Formula  Space group  System  lab value  Method  Remark  Result
Br₂F₂KRb  #63  -1.5% biaxial strain in the (100) plane  -  HISS  -  calculated band gap 4.16 eV
Cl₅IIn₄Na₂  #12  -  -  PBEsol  -  mean electronic relative permittivity 5.481; long-wavelength refractive index (mean over directions) 2.341
Ca₂ISb  #166  -  -  r²SCAN  -  elastic constant C13 15.54 GPa; elastic constant C33 41.21 GPa; elastic constant C44 14.00 GPa; Poisson's ratio (Hill average) 0.257; longitudinal speed of sound in a polycrystal 3.537 km/s; transverse speed of sound in a polycrystal 2.024 km/s
dhcp Pd  #194  +1.6% uniaxial strain along [11-20]  unstrained Pd (Fm-3m): density = 12 g/cm³ (at STP)  r²SCAN  -  lattice constant a 2.742 Å; lattice constant c 9.077 Å; density 11.80 g/cm³; mean distance to the nearest neighbour 2.742 Å; shortest distance from Pd to its first shell of neighbours 2.742 Å; longest distance from Pd to its first shell of neighbours 2.802 Å
AlO₄Os  #14  -  -  PBEsol+SOC  -  density of states within about 0.4 eV of the Fermi level 0.503 states/eV per atom; largest spin moment on one atom 0.291 μB; largest orbital moment on one atom, in size 0.017 μB
BaSrRuCdO6  Cm  -  -  PBEsol+SOC  doubtful: it includes the strain energy of another functional's geometry  energy of mixing from Sr2RuCdO6 and Ba2RuCdO6 in the C2/m structure 4.771 meV/atom
AgTa  #123  -  -  PET-OMat-S (machine-learned potential)  -  volume 17.6 Å³/atom
BInSb₂  #115  -1% uniaxial strain along [100]  -  r²SCAN  without LO-TO splitting  highest zone-center phonon frequency 505 cm-1
AlNO₂Zn₂  #36  -  -  HSE06  -  volume 11.4 Å³/atom
In₈Ni₃Pd  #221  -  -  MS-PBEl  -  volume 20.1 Å³/atom
Br₂ClCs₃  #164  -  -  r²SCAN  without LO-TO splitting  highest zone-center phonon frequency 123 cm-1
C₅NbSi₄  #82  -  -  PET-OMAD-S (machine-learned potential)  without LO-TO splitting  highest zone-center phonon frequency 792 cm-1
Ge₅SSe₃Te  #160  -  -  PET-OMAD-S (machine-learned potential)  -  lowest optical phonon at the zone centre (negative if imaginary) 43.18 cm⁻¹
AlCo₃W₂  #65  -3.6% biaxial strain in the (001) plane  -  PET-OMat-S (machine-learned potential)  -  lowest optical phonon at the zone centre (negative if imaginary) 65.57 cm⁻¹
Br₄RaSr  #166  -  -  PBEsol  -  static dielectric constant 8.5
Cl₃PZn₃  #6  -  -  BEEF-vdW  -  formation energy -0.91 eV/atom